DFT results

| formula | symmetry | functional | D_calc [g cm⁻³] | energy relative to the most stable decomposition products [meV/atom] | energy of cohesion [eV atom⁻¹] | experiment |
|---|---|---|---|---|---|---|
| rhombohedral Sb2O3 | R32, #155 | r²SCAN | 4.32 | 98 | 4.03 | Sb2O3 (phase not stated): density = 5.6 g/cm³, cohesive energy = 4.14 eV per atom (heats of formation) |